Computed values

Compound & Symmetry & System & Theory & Remark & E_form [eV/atom] \\
\hline
double perovskite MgLa2HfO6 & - & - & r2SCAN meta-GGA & - & -3.64 \\
CoPtSe4 & C2/m, no. 12 & two-dimensional crystal, thickness 1 layer & SevenNet-l3i5 (machine-learned potential) & doubtful: it includes the strain energy of another functional's geometry & -0.28 \\
Co4Al5Si & C2/m & - & HSE06 hybrid DFT & doubtful: it includes the strain energy of another functional's geometry & -0.28 \\
Hf4Pd2AgAu5 & I4mm, no. 107 & - & optPBE-vdW & - & -0.63 \\
Pb5CdS6 & P-3m1, no. 164 & - & DFT (PBEsol) & - & -0.55 \\
Y4Al2O & I4/mmm, no. 139 & - & r2SCAN meta-GGA & - & -1.15 \\
Ca2Hg2Zn3S7 & Cm & - & HSE06 hybrid DFT & - & -1.01 \\
CdZn4SeTe4 & R3m, no. 160 & - & DFT-LDA & doubtful: it includes the strain energy of another functional's geometry & -0.28 \\
Sc4PdIn3 & P4/mmm & - & GAM & doubtful: it includes the strain energy of another functional's geometry & -0.43 \\
MgNb2S4 & Pnnm & - & PET-MAD-S 1.6+D3(BJ) (machine-learned potential) & - & -1.56 \\
Mn3Co5Ni2 & P4/mmm, no. 123 & - & BEEF-vdW & not the ground state; doubtful: it includes the strain energy of another functional's geometry & 0.09 \\
Be2HgZnTe2Se2 & Cm, no. 8 & - & r2SCAN meta-GGA & - & -0.47 \\
HfRu2Si2 & I4/mmm, no. 139 & - & HSE06 hybrid DFT & doubtful: it includes the strain energy of another functional's geometry & -0.92 \\
Zr3Sc3Sn2 & Fmmm & - & DFT (PBEsol) & - & -0.44 \\
BaPd3O4 & Pm-3n, no. 223 & - & DFT (PBEsol) & - & -1.11 \\
Ga2Al3N5 & Imm2 & - & MS2 & doubtful: it includes the strain energy of another functional's geometry & -1.05 \\